DFT results

With DFT-r2SCAN, we obtain for a Ga vacancy near the interface of amorphous Al2O3 on β-Ga2O3(-201) (2.3 Å into the β-Ga2O3 from interface 1) (remark: one site in one model; one charge is only metastable; includes a wider rearrangement of the stack; the same calculation in HSE06 missed its lab check) an ε(0/-1) above the β-Ga2O3 valence band maximum of -0.09 eV.